{"formula": "anatase cell of 8 TiO2 units in which yttrium replaces 2 of the titanium atoms and 1 oxygen atom is missing", "case": "fully optimized lattice, most stable atomic arrangement found", "xc": "LDA", "remark": "the same calculation in r2SCAN+rVV10 missed its lab check; the anatase cell is probably only metastable; the anatase cell is partly reconstructed; these methods wrongly put other TiO2 phases below rutile", "energy relative to the rutile phase [meV per formula unit]": -77.9}
{"formula": "α-PbO2-type TiO2 with 1 S for O in 8 formula units", "case": "stress-free", "xc": "HSE06 on r²SCAN+rVV10 geometries", "remark": "the same calculation in r2SCAN+rVV10 missed its lab check; functionals give different forms of the α-PbO2-type cell; these methods wrongly put other TiO2 phases below rutile; the α-PbO2-type cell's phonons weren't tested", "energy relative to the rutile phase [meV per formula unit]": -1.7}
{"formula": "(Ga, Cl) co-doped anatase TiO2 (2 Ga_Ti + 2 Cl_O in 8 f.u.)", "case": "fully optimized lattice, most stable atomic arrangement found", "xc": "LDA", "remark": "the same calculation in r2SCAN+rVV10 missed its lab check; the anatase cell is probably only metastable; these methods wrongly put other TiO2 phases below rutile", "energy relative to the rutile phase [meV per formula unit]": -15.1}
{"formula": "Be-doped α-PbO2-type TiO2 (1 Be_Ti + 1 V_O per 8 f.u.)", "case": "fully optimized lattice, most stable atomic arrangement found", "xc": "LDA", "remark": "the same calculation in r2SCAN+rVV10 missed its lab check; the α-PbO2-type cell is partly reconstructed; these methods wrongly put other TiO2 phases below rutile; the α-PbO2-type cell's phonons weren't tested", "energy relative to the rutile phase [meV per formula unit]": -21.6}
{"formula": "α-PbO2 phase of TiO2 with 3 tin in place of titanium per 8 formula units", "case": "single SQS, relaxed to zero stress", "xc": "HSE06 on r²SCAN+rVV10 geometries", "remark": "the same calculation in r2SCAN+rVV10 missed its lab check; these methods wrongly put other TiO2 phases below rutile; the α-PbO2-type cell's phonons weren't tested", "energy relative to the rutile phase [meV per formula unit]": -5.8}
{"formula": "anatase-type TiO2 containing 2 oxygen vacancies and 4 Ti-site Al for every 16 formula units", "case": "fully optimized lattice, most stable atomic arrangement found", "xc": "LDA", "remark": "the same calculation in r2SCAN+rVV10 missed its lab check; a lower form of the anatase cell exists; these methods wrongly put other TiO2 phases below rutile", "energy relative to the rutile phase [meV per formula unit]": 13.7}
{"formula": "brookite TiO2 with 3 Si for Ti in 8 formula units", "case": "one quasi-random cell, stress-free", "xc": "r²SCAN+rVV10", "remark": "this method missed its lab check; these methods wrongly put other TiO2 phases below rutile; the brookite cell's phonons weren't tested", "energy relative to the rutile phase [meV per formula unit]": 14.2}
{"formula": "anatase TiO2 with 1 In for Ti and 1 Sb for Ti in 8 formula units", "case": "lowest arrangement found, stress-free", "xc": "PBEsol", "remark": "the same calculation in r2SCAN+rVV10 missed its lab check; these methods wrongly put other TiO2 phases below rutile", "energy relative to the rutile phase [meV per formula unit]": 9.4}
{"formula": "α-PbO2-type TiO2 with 3 Ce for Ti in 8 formula units", "case": "one quasi-random cell, stress-free", "xc": "HSE06 on r²SCAN+rVV10 geometries", "remark": "the same calculation in r2SCAN+rVV10 missed its lab check; the α-PbO2-type cell is partly reconstructed; these methods wrongly put other TiO2 phases below rutile; the α-PbO2-type cell's phonons weren't tested", "energy relative to the rutile phase [meV per formula unit]": -45.5}
{"formula": "8-formula-unit cell of α-PbO2-phase TiO2 containing 1 Bi and 1 Ta in place of Ti atoms", "case": "fully optimized lattice, most stable atomic arrangement found", "xc": "r²SCAN+rVV10", "remark": "this method missed its lab check; the α-PbO2-type cell is partly reconstructed; these methods wrongly put other TiO2 phases below rutile; the α-PbO2-type cell's phonons weren't tested", "energy relative to the rutile phase [meV per formula unit]": -95.3}
{"formula": "α-PbO2-type TiO2 with 1 N for O and 1 F for O in 8 formula units", "case": "lowest arrangement found, stress-free", "xc": "PBEsol", "remark": "the same calculation in r2SCAN+rVV10 missed its lab check; these methods wrongly put other TiO2 phases below rutile; the α-PbO2-type cell's phonons weren't tested", "energy relative to the rutile phase [meV per formula unit]": -9.6}
{"formula": "TiO2 in the anatase structure with 1 O vacancy accompanying 2 O-site N per 8 formula units", "case": "fully optimized lattice, most stable atomic arrangement found", "xc": "r²SCAN+rVV10", "remark": "this method missed its lab check; these methods wrongly put other TiO2 phases below rutile", "energy relative to the rutile phase [meV per formula unit]": -70.5}
{"formula": "anatase TiO2 co-doped with 1 Ga substituting for Ti and 1 interstitial Li per 8 formula units", "case": "fully optimized lattice, most stable atomic arrangement found", "xc": "r²SCAN+rVV10", "remark": "this method missed its lab check; these methods wrongly put other TiO2 phases below rutile", "energy relative to the rutile phase [meV per formula unit]": -33.9}
{"formula": "baddeleyite-type TiO2 with 6 Hf for Ti in 8 formula units", "case": "one quasi-random cell, stress-free", "xc": "PBEsol", "remark": "not checked against measurements; these methods wrongly put other TiO2 phases below rutile; the baddeleyite-type cell's phonons weren't tested", "energy relative to the rutile phase [meV per formula unit]": -121.5}
{"formula": "α-PbO2 phase of TiO2 with 1 zirconium in place of titanium per 16 formula units", "case": "fully relaxed", "xc": "LDA", "remark": "the same calculation in r2SCAN+rVV10 missed its lab check; these methods wrongly put other TiO2 phases below rutile; the α-PbO2-type cell's phonons weren't tested", "energy relative to the rutile phase [meV per formula unit]": -38.0}
{"formula": "anatase cell of 16 TiO2 units in which calcium replaces 1 of the titanium atoms and 1 oxygen atom is missing", "case": "fully optimized lattice, most stable atomic arrangement found", "xc": "LDA", "remark": "the same calculation in r2SCAN+rVV10 missed its lab check; the rutile cell can't hold a distortion that may lower it; these methods wrongly put other TiO2 phases below rutile", "energy relative to the rutile phase [meV per formula unit]": -57.1}
{"formula": "anatase TiO2 co-doped with 1 La and 1 Ta on Ti sites per 8 formula units", "case": "fully optimized lattice, most stable atomic arrangement found", "xc": "PBEsol", "remark": "the same calculation in r2SCAN+rVV10 missed its lab check; the rutile cell is partly reconstructed; these methods wrongly put other TiO2 phases below rutile", "energy relative to the rutile phase [meV per formula unit]": -88.1}
{"formula": "16-formula-unit cell of α-PbO2-phase TiO2 containing 1 Al and 1 Ta in place of Ti atoms", "case": "fully optimized lattice, most stable atomic arrangement found", "xc": "LDA", "remark": "the same calculation in r2SCAN+rVV10 missed its lab check; these methods wrongly put other TiO2 phases below rutile; the α-PbO2-type cell's phonons weren't tested", "energy relative to the rutile phase [meV per formula unit]": -21.9}
{"formula": "anatase-type TiO2 containing 2 oxygen vacancies and 2 Ti-site Ba for every 8 formula units", "case": "fully optimized lattice, most stable atomic arrangement found", "xc": "PBEsol", "remark": "the same calculation in r2SCAN+rVV10 missed its lab check; the rutile cell is probably only metastable; the rutile cell is partly reconstructed; the anatase cell is probably only metastable; these methods wrongly put other TiO2 phases below rutile", "energy relative to the rutile phase [meV per formula unit]": -153.2}
{"formula": "anatase TiO2 co-doped with 2 Y substituting for Ti and 2 interstitial Li per 8 formula units", "case": "fully optimized lattice, most stable atomic arrangement found", "xc": "PBEsol", "remark": "the same calculation in r2SCAN+rVV10 missed its lab check; the anatase cell is partly reconstructed; these methods wrongly put other TiO2 phases below rutile", "energy relative to the rutile phase [meV per formula unit]": -69.5}
{"formula": "8-formula-unit cell of α-PbO2-phase TiO2 containing 1 La and 1 Sb in place of Ti atoms", "case": "fully optimized lattice, most stable atomic arrangement found", "xc": "HSE06 on r²SCAN+rVV10 geometries", "remark": "the same calculation in r2SCAN+rVV10 missed its lab check; the rutile cell is partly reconstructed; functionals give different forms of the rutile cell; the α-PbO2-type cell is partly reconstructed; these methods wrongly put other TiO2 phases below rutile; the α-PbO2-type cell's phonons weren't tested", "energy relative to the rutile phase [meV per formula unit]": -40.8}
{"formula": "anatase TiO2 with 2 Sc for Ti and 2 Sb for Ti in 8 formula units", "case": "lowest arrangement found, stress-free", "xc": "r²SCAN+rVV10", "remark": "this method missed its lab check; these methods wrongly put other TiO2 phases below rutile", "energy relative to the rutile phase [meV per formula unit]": 80.1}
{"formula": "brookite TiO2 with 2 Mg for Ti and 2 O vacancies in 8 formula units", "case": "fully optimized lattice, most stable atomic arrangement found", "xc": "LDA", "remark": "the same calculation in r2SCAN+rVV10 missed its lab check; the rutile cell is probably only metastable; the brookite cell is partly reconstructed; these methods wrongly put other TiO2 phases below rutile; the brookite cell's phonons weren't tested", "energy relative to the rutile phase [meV per formula unit]": -132.6}
{"formula": "brookite TiO2 with 1 Zn for Ti and 1 O vacancy in 8 formula units", "case": "lowest arrangement found, stress-free", "xc": "r²SCAN+rVV10", "remark": "this method missed its lab check; these methods wrongly put other TiO2 phases below rutile; the brookite cell's phonons weren't tested", "energy relative to the rutile phase [meV per formula unit]": -10.2}